An interstitial Cu atom in ordered AgGaSe1.5S0.5 (space group C2, No. 5) was studied in the study of a defect (r²SCAN, against HSE06's band edges), where its defect's formation energy in mid-gap, under the growth that favours it equals 1.22 eV and its interstitial's formation energy in mid-gap, from its element equals 0.91 eV.
Within the study of a defect (r²SCAN, against HSE06's band edges, with one trapped carrier's self-interaction removed), In replacing Ti in LiNbO3-type zinc metatitanate (space group R3c, No. 161) is found to have a defect's formation energy in mid-gap, under the growth that favours it of 0.44 eV.
Within the study of a defect (r²SCAN+rVV10, against HSE06's band edges), interstitial Cd in Sn3S4 (space group C2/m) is found to have a defect's formation energy in mid-gap, under the growth that favours it of -0.17 eV and an interstitial's formation energy in mid-gap, from its element of -1.22 eV.
Co replacing Ga in CuGaSeS (space group I212121, No. 24) was studied in the study of a defect (r²SCAN, against HSE06's band edges), where its defect's formation energy in mid-gap, under the growth that favours it equals -0.12 eV.